compound & system & theory & remark & log10 of the reactive sticking probability at 300 °C, assuming no blocking by the layer \\
\hline
decomposition of surface-bound MoO$_{2}$Cl$_{2}$ to surface-bound MoO$_{2}$Cl and Cl on Mo(321) with 10.8 coadsorbed H atoms per nm² & slab cell with a surface area of 1.11 nm² & harmonic transition-state theory on RPBE//rev-vdW-DF2 & the layer rearranges into a higher form than its reference, and a lower one may exist; may be too fast, as any rise to the separated fragments isn't counted & 0.0 \\